Relaxed structures from a DFT study of randomly placed In atoms on Mo sites in Mo (Im-3m); 3.0 per 100 lattice sites

They can include metastable forms, forms that only their symmetry keeps from distorting, and reference structures, such as a clean host or a free molecule. Many lattices were held, and may come from another functional. Learned potentials proposed many of the starting structures, and made any amorphous part.

A periodic cell (6 In and 194 Mo atoms), relaxed in PBEsol with the lattice free:
200
Lattice="-3.1299 -6.2612 -12.5235 3.1351 -12.5137 6.2561 -14.0908 -1.5588 4.6946" pbc="T T T"
Mo -4.705 -7.826 -10.951
Mo -6.252 -9.387 -9.404
Mo -3.128 -9.391 -9.383
Mo -6.251 -6.255 -9.388
Mo -3.121 -6.257 -9.397
Mo -1.571 -14.081 -7.827
Mo -4.682 -10.955 -7.84
Mo -1.559 -10.952 -7.84
Mo -7.808 -10.945 -7.814
Mo -14.136 -7.784 -7.777
Mo -10.911 -7.785 -7.786
Mo -7.803 -7.812 -7.829
Mo -4.693 -7.822 -7.835
Mo -1.571 -7.82 -7.816
Mo -4.696 -4.693 -7.825
Mo -6.262 -15.648 -6.256
Mo -3.134 -15.646 -6.267
Mo -9.429 -12.564 -6.305
Mo -6.209 -12.565 -6.303
Mo -3.111 -12.517 -6.258
Mo -12.536 -9.37 -6.269
Mo -3.124 -9.394 -6.262
Mo -9.439 -9.335 -6.286
Mo -6.217 -9.342 -6.315
Mo -9.384 -6.258 -6.253
Mo -6.268 -6.251 -6.259
Mo -3.137 -6.265 -6.262
Mo -12.529 -12.52 -6.236
Mo -15.667 -9.378 -6.236
Mo -12.531 -6.233 -6.241
Mo -7.817 -17.214 -4.723
Mo -4.68 -17.199 -4.701
Mo -1.556 -17.213 -4.703
Mo -14.091 -14.075 -4.685
Mo -10.967 -14.088 -4.713
Mo -7.82 -14.083 -4.702
Mo -4.681 -14.086 -4.709
Mo -1.556 -14.078 -4.695
Mo -10.944 -10.954 -4.681
In -7.826 -10.95 -4.702
Mo -14.082 -10.947 -4.674
Mo -4.705 -10.943 -4.693
Mo -1.572 -10.949 -4.703
Mo -14.086 -7.832 -4.692
Mo -10.965 -7.821 -4.691
Mo -7.818 -7.832 -4.693
Mo -4.676 -7.806 -4.705
Mo -1.567 -7.826 -4.695
Mo -7.809 -4.688 -4.703
Mo -4.692 -4.69 -4.693
Mo -1.571 -4.692 -4.715
Mo -9.452 -18.735 -3.104
Mo -6.207 -18.725 -3.1
Mo -12.539 -15.642 -3.148
Mo -9.398 -15.647 -3.121
Mo -6.256 -15.638 -3.146
Mo -3.133 -15.636 -3.133
Mo -0.009 -15.64 -3.136
Mo -6.209 -12.552 -3.101
Mo -12.538 -12.514 -3.129
Mo -9.441 -12.549 -3.099
Mo -3.122 -12.512 -3.142
Mo -0.011 -12.517 -3.138
Mo -12.537 -9.396 -3.146
Mo -3.114 -9.388 -3.143
Mo -9.435 -9.337 -3.085
Mo -6.207 -9.349 -3.104
Mo -15.664 -6.256 -3.138
Mo -12.531 -6.271 -3.109
Mo -3.14 -6.264 -3.135
Mo -9.394 -6.248 -3.138
Mo -6.265 -6.249 -3.128
Mo -6.263 -3.14 -3.143
Mo -3.143 -3.13 -3.131
Mo -14.097 -17.205 -1.573
Mo -11.004 -17.232 -1.612
Mo -7.774 -17.23 -1.611
Mo -4.674 -17.203 -1.57
Mo -14.091 -14.076 -1.565
Mo -4.675 -14.096 -1.579
Mo -1.562 -14.084 -1.576
Mo -10.999 -14.038 -1.611
Mo -7.778 -14.046 -1.605
Mo -14.087 -10.953 -1.564
Mo -1.546 -10.958 -1.582
Mo -10.965 -10.935 -1.553
Mo -7.829 -10.944 -1.6
Mo -14.091 -7.823 -1.586
Mo -10.957 -7.808 -1.572
Mo -7.827 -7.811 -1.554
Mo -4.686 -7.811 -1.584
Mo -1.572 -7.832 -1.572
Mo -14.085 -4.692 -1.567
Mo -10.959 -4.687 -1.588
Mo -7.827 -4.701 -1.59
Mo -4.685 -4.693 -1.572
Mo -1.55 -4.696 -1.567
Mo -1.567 -1.553 -1.564
Mo -4.681 -10.954 -1.543
Mo -3.086 -12.556 -0.053
Mo -3.085 -9.336 -0.052
Mo -9.441 -3.171 -0.054
Mo -6.215 -3.162 -0.057
Mo -12.536 -18.778 0.001
Mo -6.272 -15.652 -0.013
Mo -3.126 -15.652 0
Mo -12.517 -15.646 0.003
In -9.393 -15.642 0.001
Mo 0.011 -15.644 -0.005
Mo -12.537 -12.502 -0.001
Mo -9.405 -12.529 0.008
Mo -6.299 -12.546 -0.041
Mo 0.013 -12.513 -0.012
Mo -12.526 -9.389 -0.014
Mo -9.4 -9.405 -0.001
Mo 0.009 -9.39 -0.005
Mo -6.313 -9.337 -0.039
Mo -12.532 -6.255 0.014
Mo -9.386 -6.283 -0.024
Mo -6.256 -6.257 -0.007
Mo -0.042 -6.302 0.046
Mo -3.138 -6.241 0
Mo -3.129 -3.125 0.002
Mo -0.051 -3.083 0.044
Mo -14.133 -7.861 1.516
Mo -10.909 -7.87 1.515
Mo -10.963 -4.69 1.453
Mo -7.767 -4.733 1.516
Mo -14.142 -4.644 1.516
In -7.804 -1.538 1.542
Mo -11.003 -17.255 1.6
Mo -7.772 -17.251 1.602
Mo -4.677 -14.058 1.563
Mo -1.545 -14.09 1.554
Mo 1.561 -14.074 1.562
Mo -11.007 -14.032 1.602
Mo -7.784 -14.04 1.605
Mo -14.083 -10.959 1.562
Mo 1.56 -10.956 1.557
Mo -10.946 -10.948 1.561
Mo -7.814 -10.937 1.552
In -4.69 -10.94 1.56
Mo -1.576 -10.947 1.563
Mo -7.823 -7.811 1.57
Mo -4.688 -7.835 1.553
Mo -1.555 -7.81 1.565
Mo -4.67 -4.713 1.574
Mo -1.571 -4.69 1.57
Mo -4.696 -1.566 1.554
Mo -12.539 -15.635 3.145
Mo -9.391 -15.639 3.107
Mo -6.248 -15.645 3.124
Mo -12.526 -12.496 3.128
Mo -9.402 -12.502 3.14
Mo 0.008 -12.52 3.122
Mo -12.534 -9.372 3.126
Mo -9.405 -9.379 3.12
Mo 0.023 -9.389 3.12
In -12.523 -6.254 3.129
Mo -6.267 -6.264 3.115
Mo -0.005 -6.26 3.144
Mo -9.411 -6.238 3.131
Mo -3.134 -6.245 3.119
Mo -12.516 -3.143 3.135
Mo -6.299 -12.552 3.16
Mo -3.09 -12.566 3.158
Mo -6.309 -9.344 3.176
Mo -3.083 -9.343 3.176
In -9.42 -3.153 3.151
Mo -6.211 -3.171 3.161
Mo -10.951 -14.079 4.698
Mo -7.832 -14.08 4.679
Mo -4.682 -14.077 4.705
Mo -1.543 -14.078 4.676
Mo -10.961 -10.96 4.685
Mo -7.838 -10.941 4.695
Mo -4.686 -10.93 4.666
Mo -1.543 -10.938 4.701
Mo 1.567 -10.95 4.69
Mo -10.907 -7.87 4.741
Mo -7.821 -7.832 4.694
Mo -4.69 -7.807 4.69
Mo -1.554 -7.82 4.689
Mo -7.787 -4.747 4.738
Mo -10.968 -4.697 4.815
Mo -9.42 -15.634 6.228
Mo -6.3 -12.465 6.212
Mo -3.074 -12.458 6.214
Mo -9.408 -12.504 6.259
Mo 0.016 -12.513 6.253
Mo 3.129 -12.505 6.253
Mo -12.524 -9.39 6.267
Mo -9.387 -9.389 6.259
Mo -6.262 -9.381 6.278
Mo -12.538 -6.257 6.251
Mo -10.965 -14.069 7.816
Mo -7.875 -14.017 7.775
Mo -10.945 -10.944 7.821
Mo -7.82 -10.928 7.82
Mo -9.422 -12.512 9.387

A periodic cell (6 In and 194 Mo atoms), relaxed in PBEsol with the lattice free:
200
Lattice="0.0051 -6.2597 -12.5255 -12.5226 -6.2586 3.1359 -6.2615 12.5224 -6.2619" pbc="T T T"
Mo -6.258 6.263 -18.777
Mo -7.866 4.654 -17.27
Mo -12.523 3.134 -15.657
Mo -9.396 3.123 -15.659
Mo -6.255 3.155 -15.662
In -6.257 6.263 -15.652
Mo -12.522 0.023 -15.648
Mo -9.396 0.011 -15.646
Mo -17.173 -1.599 -14.124
Mo -10.938 -1.556 -14.08
Mo -7.81 -1.563 -14.088
In -4.687 -1.564 -14.093
Mo -14.071 -1.549 -14.079
Mo -17.175 1.617 -14.137
Mo -14.08 1.579 -14.089
Mo -10.951 1.566 -14.092
Mo -7.83 1.569 -14.076
Mo -4.684 1.553 -14.092
Mo -10.969 4.698 -14.087
Mo -7.872 4.653 -14.051
Mo -12.506 -6.263 -12.514
Mo -6.29 -3.179 -12.482
Mo -3.076 -3.177 -12.49
Mo -15.642 -3.124 -12.511
Mo -12.536 -3.136 -12.52
Mo -9.4 -3.128 -12.522
Mo -15.665 0.005 -12.53
Mo -12.534 0.003 -12.528
Mo -9.395 0.018 -12.538
Mo -6.299 0.046 -12.502
Mo -3.085 0.049 -12.475
Mo -15.641 3.142 -12.526
Mo -12.516 3.135 -12.526
Mo -9.388 3.132 -12.532
Mo -6.262 3.127 -12.529
Mo -9.399 6.265 -12.517
Mo -6.255 6.262 -12.534
Mo -10.962 -7.836 -10.957
Mo -7.82 -7.831 -10.959
Mo -4.699 -7.819 -10.955
Mo -14.08 -4.683 -10.966
Mo -10.994 -4.741 -10.999
Mo -7.782 -4.742 -10.993
Mo -1.599 -4.655 -10.998
Mo -14.089 -1.565 -10.962
Mo -4.672 -1.566 -10.978
Mo -11.006 -1.524 -11.006
Mo -7.785 -1.53 -11
Mo -10.962 1.576 -10.977
Mo -4.688 1.581 -10.961
Mo -14.084 4.699 -10.959
Mo -10.951 4.698 -10.966
Mo -7.819 4.704 -10.973
Mo -4.697 4.699 -10.954
Mo -14.094 -7.821 -10.95
Mo -4.689 -4.7 -10.946
Mo -17.175 -1.61 -10.904
Mo -17.171 1.619 -10.915
Mo -14.078 1.565 -10.946
Mo -7.826 1.576 -10.948
Mo -7.824 7.826 -10.944
Mo -12.501 -9.379 -9.399
Mo -9.38 -9.378 -9.392
Mo -12.519 -6.267 -9.391
Mo -9.387 -6.252 -9.385
Mo -6.237 -6.27 -9.397
Mo -3.111 -6.257 -9.396
Mo -15.642 -3.119 -9.385
Mo -12.513 -3.121 -9.384
In -9.388 -3.129 -9.39
Mo -6.271 -3.143 -9.381
Mo -3.147 -3.12 -9.384
Mo -9.424 -0.065 -9.438
Mo -15.635 0.009 -9.397
Mo -12.535 0.014 -9.405
Mo -6.192 -0.045 -9.436
Mo -3.111 -0.002 -9.38
Mo -15.655 3.138 -9.4
Mo -12.553 3.137 -9.408
Mo -9.453 3.175 -9.442
Mo -6.209 3.175 -9.444
Mo -12.522 6.266 -9.395
Mo -9.388 6.286 -9.401
Mo -6.267 6.275 -9.404
Mo -6.267 9.393 -9.393
Mo -10.991 1.532 -7.88
In -7.805 1.544 -7.855
Mo -10.997 4.747 -7.871
Mo -7.778 4.754 -7.871
Mo -14.069 -7.817 -7.812
Mo -10.951 -7.82 -7.825
Mo -7.83 -7.827 -7.828
Mo -14.088 -4.695 -7.813
Mo -11 -4.736 -7.776
Mo -7.778 -4.73 -7.783
Mo -4.693 -4.697 -7.827
Mo -1.608 -4.649 -7.783
Mo -14.101 -1.574 -7.838
Mo -4.676 -1.58 -7.835
Mo -1.563 -1.557 -7.826
Mo -11.005 -1.546 -7.779
Mo -7.781 -1.511 -7.778
Mo -17.226 1.572 -7.827
Mo -14.092 1.568 -7.813
Mo -4.702 1.561 -7.829
Mo -17.221 4.704 -7.83
Mo -14.096 4.711 -7.832
Mo -4.68 4.696 -7.812
Mo -10.958 7.827 -7.83
Mo -7.816 7.839 -7.821
Mo -12.519 -9.399 -6.259
Mo -12.524 -6.271 -6.263
Mo -6.26 -6.258 -6.26
Mo -15.641 -3.139 -6.264
Mo -9.385 -3.142 -6.273
Mo -6.244 -3.137 -6.251
Mo -3.128 -3.123 -6.258
Mo -15.702 -0.041 -6.305
Mo -12.509 -0.048 -6.304
Mo -3.121 -0.001 -6.257
Mo -3.124 3.12 -6.273
Mo -15.688 3.183 -6.308
Mo -12.465 3.176 -6.305
Mo -15.653 6.272 -6.258
Mo -12.534 6.282 -6.263
Mo -9.395 6.258 -6.258
Mo -6.263 6.282 -6.272
Mo -9.395 9.382 -6.269
Mo -6.273 9.384 -6.272
Mo -9.395 -6.272 -6.247
Mo -12.522 -3.138 -6.239
Mo -9.433 -0.042 -6.207
Mo -6.208 -0.039 -6.212
In -9.416 3.155 -6.231
Mo -6.207 3.182 -6.227
Mo -10.954 -7.809 -4.692
Mo -14.094 -4.687 -4.689
Mo -10.958 -4.691 -4.681
Mo -7.83 -4.691 -4.686
Mo -4.693 -4.695 -4.7
Mo -14.077 -1.552 -4.696
Mo -10.95 -1.587 -4.681
Mo -7.828 -1.584 -4.677
Mo -4.694 -1.567 -4.691
Mo -1.565 -1.566 -4.697
Mo -11.019 1.525 -4.65
Mo -17.207 1.571 -4.692
In -14.088 1.573 -4.691
Mo -4.671 1.567 -4.694
Mo -17.228 4.711 -4.703
Mo -14.101 4.692 -4.692
Mo -7.793 4.744 -4.657
Mo -4.69 4.696 -4.676
Mo -14.091 7.82 -4.693
Mo -10.955 7.844 -4.695
Mo -7.829 7.831 -4.698
Mo -4.704 7.826 -4.699
Mo -7.793 1.511 -4.65
Mo -11.003 4.76 -4.64
Mo -6.304 3.076 -3.151
Mo -3.082 3.083 -3.181
Mo -6.298 6.319 -3.169
Mo -12.517 -9.382 -3.116
Mo -12.519 -6.262 -3.139
Mo -9.383 -6.265 -3.124
Mo -12.526 -3.141 -3.117
Mo -9.395 -3.131 -3.136
Mo -6.261 -3.134 -3.129
Mo -3.126 -3.13 -3.129
Mo -12.48 -0.05 -3.077
Mo -15.7 -0.045 -3.093
Mo -9.376 -0.006 -3.105
Mo -6.26 -0.016 -3.115
Mo -3.132 -0.01 -3.13
Mo -9.393 3.136 -3.128
Mo -15.698 3.175 -3.083
Mo -12.488 3.184 -3.077
Mo -15.643 6.275 -3.142
Mo -14.08 -4.701 -1.566
Mo -10.959 -4.696 -1.559
Mo -7.827 -4.69 -1.557
Mo -14.086 -1.578 -1.561
Mo -10.953 -1.567 -1.56
Mo -7.825 -1.561 -1.561
Mo -4.685 -1.565 -1.56
Mo -1.56 -1.563 -1.575
Mo -14.082 1.576 -1.573
Mo -10.95 1.568 -1.554
Mo -7.836 1.559 -1.566
Mo -4.699 1.575 -1.56
Mo -1.555 1.555 -1.574
Mo -12.521 -6.257 0.011
Mo -12.511 -3.128 0.008
Mo -9.386 -3.132 0.013
Mo -6.256 -3.127 0.003
Mo -9.389 -0.007 -0.001
Mo -6.26 -0.015 -0.002
Mo -3.144 -0.014 -0.008
Mo -15.602 0.054 -0.022
Mo -10.955 -4.693 1.559

A periodic cell (6 In and 194 Mo atoms), relaxed in PBEsol with the lattice free:
200
Lattice="-0.0002 12.5158 6.263 0.0012 6.2557 -12.5215 -15.6545 -0.0005 0.0013" pbc="T T T"
Mo -12.522 6.261 -12.504
Mo -9.387 6.255 -12.508
Mo -14.093 7.822 -10.965
Mo -10.959 7.814 -10.957
Mo -7.826 7.816 -10.96
Mo -4.691 7.836 -10.948
Mo -1.565 7.841 -10.947
Mo -3.134 6.239 -9.39
Mo -15.643 6.27 -9.391
Mo -12.522 6.264 -9.386
Mo -9.394 6.264 -9.397
Mo -6.269 6.259 -9.394
Mo -12.523 9.384 -9.385
Mo -9.391 9.385 -9.383
Mo -6.258 9.383 -9.386
Mo -3.128 9.365 -9.399
Mo 0.002 9.378 -9.386
Mo -12.507 12.503 -9.392
Mo -9.391 12.502 -9.39
Mo -6.275 12.512 -9.383
Mo -15.602 12.47 -9.343
Mo -3.177 12.467 -9.345
Mo -11.008 4.739 -7.876
Mo -7.797 4.738 -7.862
Mo -14.091 4.689 -7.818
Mo -4.73 4.743 -7.788
Mo -1.518 4.737 -7.791
Mo -14.084 7.82 -7.831
Mo -10.961 7.824 -7.832
Mo -7.833 7.832 -7.83
Mo -4.697 7.832 -7.824
Mo -1.561 7.826 -7.828
Mo -14.081 10.946 -7.828
Mo -10.959 10.945 -7.822
Mo -4.698 10.944 -7.835
Mo -1.566 10.942 -7.812
Mo -7.829 10.952 -7.844
Mo -14.081 14.075 -7.805
Mo -10.955 14.065 -7.811
Mo -7.824 14.074 -7.83
Mo -4.705 14.073 -7.842
Mo -1.559 14.078 -7.849
Mo -15.631 3.129 -6.259
Mo -12.508 3.134 -6.265
Mo -6.3 3.13 -6.255
Mo -3.139 3.136 -6.255
Mo -9.386 6.249 -6.259
Mo -15.648 6.264 -6.265
Mo -12.535 6.263 -6.254
Mo -6.258 6.266 -6.261
Mo -3.129 6.275 -6.262
Mo -12.515 9.384 -6.255
Mo -9.397 9.373 -6.262
Mo -6.263 9.367 -6.264
Mo -3.124 9.384 -6.27
Mo 0.001 9.383 -6.26
Mo -12.525 12.515 -6.265
Mo -9.399 12.512 -6.273
Mo -6.263 12.508 -6.252
Mo -3.121 12.507 -6.267
Mo -15.645 15.645 -6.262
Mo -12.522 15.641 -6.252
Mo -6.267 15.653 -6.287
In -9.419 3.14 -6.241
Mo 0.001 12.508 -6.249
Mo -9.396 15.645 -6.247
Mo -3.125 15.646 -6.246
Mo -4.645 10.895 -4.75
Mo -1.514 14.033 -4.752
Mo -4.69 14.081 -4.811
Mo -14.089 4.695 -4.692
Mo -4.733 4.737 -4.726
Mo -1.514 4.749 -4.723
Mo -14.086 7.82 -4.688
Mo -10.956 7.836 -4.701
Mo -7.83 7.823 -4.691
Mo -4.695 7.818 -4.698
Mo -1.566 7.837 -4.686
Mo -14.091 10.948 -4.7
Mo -7.877 10.903 -4.748
Mo -1.556 10.945 -4.698
Mo -10.966 10.953 -4.682
Mo -14.075 14.074 -4.69
Mo -10.968 14.077 -4.7
Mo -7.879 14.118 -4.746
Mo -14.074 17.202 -4.686
Mo -10.955 17.202 -4.708
Mo -7.841 17.21 -4.695
Mo -4.743 17.259 -4.736
Mo -1.517 17.256 -4.74
Mo -11.009 4.738 -4.643
Mo -7.79 4.741 -4.649
Mo -9.368 12.507 -3.151
In -6.25 12.502 -3.15
Mo -12.539 3.133 -3.121
Mo -9.38 3.135 -3.138
Mo -6.239 3.119 -3.122
In -3.124 3.13 -3.125
Mo -0.015 3.128 -3.124
Mo -3.134 6.235 -3.138
Mo -15.647 6.262 -3.147
Mo -12.528 6.261 -3.12
Mo -9.395 6.267 -3.114
Mo -6.265 6.272 -3.13
Mo -15.651 9.383 -3.138
Mo -12.525 9.385 -3.135
Mo -9.402 9.377 -3.14
Mo -6.266 9.397 -3.121
Mo -3.119 9.374 -3.14
Mo -15.651 12.503 -3.118
Mo -12.51 12.515 -3.149
Mo -3.145 12.536 -3.125
Mo -12.541 15.647 -3.139
Mo -6.228 15.626 -3.142
In -3.125 15.643 -3.131
Mo -0.021 15.645 -3.131
Mo -9.388 15.65 -3.113
Mo -14.079 1.574 -1.568
Mo -7.84 1.573 -1.552
Mo -14.072 4.693 -1.567
Mo -10.96 4.695 -1.55
Mo -7.84 4.693 -1.555
Mo -14.084 7.82 -1.567
Mo -10.956 7.811 -1.573
Mo -7.824 7.804 -1.566
Mo -4.7 7.825 -1.573
Mo -1.563 7.837 -1.552
Mo -14.094 10.958 -1.579
Mo -1.557 10.955 -1.577
Mo -11.013 14.049 -1.614
Mo -14.095 14.082 -1.567
Mo -7.831 14.09 -1.568
Mo -4.742 1.522 -1.52
Mo -1.516 1.522 -1.517
Mo -10.958 1.579 -1.547
Mo -4.747 4.734 -1.524
Mo -1.518 4.737 -1.524
Mo -10.972 10.937 -1.547
Mo -7.866 10.892 -1.534
Mo -4.65 10.907 -1.523
Mo -1.512 14.035 -1.527
Mo -4.692 14.077 -1.469
Mo -15.646 -0.002 0.002
Mo -6.274 0.006 0.001
Mo -15.648 3.117 0.021
Mo -12.523 3.131 0.006
Mo -9.393 3.126 -0.004
Mo -6.268 3.132 0.018
Mo -3.131 3.12 -0.007
Mo -15.605 6.222 -0.034
Mo -12.514 6.246 0.002
Mo -9.391 6.246 0.006
Mo -3.178 6.221 -0.036
Mo -6.275 6.263 0.003
Mo -12.554 9.337 -0.04
Mo -9.354 9.34 -0.041
Mo -15.62 9.43 -0.043
Mo -6.261 9.38 0.012
Mo -3.17 9.42 -0.039
Mo -12.581 12.544 -0.044
Mo -6.25 12.499 -0.012
Mo -3.123 12.506 0.012
Mo -0.003 12.516 0.007
Mo -9.348 12.574 -0.037
Mo -4.732 14.038 1.547
Mo -1.523 14.027 1.534
Mo -14.08 4.684 1.562
Mo -10.958 4.699 1.571
Mo -7.827 4.69 1.561
Mo -4.704 4.685 1.572
Mo -1.564 4.706 1.578
Mo -14.113 7.816 1.578
Mo -10.973 7.835 1.572
Mo -7.814 7.811 1.568
Mo -4.682 7.819 1.559
In -1.567 7.82 1.574
Mo -7.849 10.945 1.581
Mo -1.556 10.928 1.559
Mo -14.059 10.964 1.571
In -10.952 10.954 1.565
Mo -4.716 10.953 1.575
Mo -11.008 14.02 1.623
Mo -14.097 14.095 1.561
Mo -7.789 14.056 1.62
Mo -6.262 9.384 3.13
Mo -6.258 12.497 3.129
Mo -3.135 12.543 3.133
Mo -0.001 12.514 3.135
Mo -12.557 9.336 3.173
Mo -9.348 9.337 3.173
Mo -15.618 9.428 3.175
Mo -3.172 9.441 3.183
Mo -12.57 12.545 3.184
Mo -9.352 12.548 3.19
Mo -4.694 10.939 4.698
Mo -14.099 10.953 4.716
Mo -10.963 10.955 4.682
Mo -7.817 10.952 4.713
Mo -1.564 10.954 4.693
Mo -3.129 12.512 6.262
